First-principles data

| crystal | space group | system | method | remark | result |
|---|---|---|---|---|---|
| PbSrF4 | R-3m | on the lattice of BaSrF4 | optB88-vdW | - | theoretical band gap 4.6 eV |
| Mg2La | Cmcm | - | r²SCAN | - | formation energy 0.0 eV per atom |
| ordered W$_{0.5}$Mo$_{0.5}$O$_3$ | P4mm | pressurized to 3 GPa | SevenNet-0 (machine-learned potential) | without LO-TO splitting | highest zone-center phonon 941 cm⁻¹ |
| AuSbSSe | R3m | - | MACE-MPA-0 (machine-learned potential) | - | bulk modulus 38 GPa |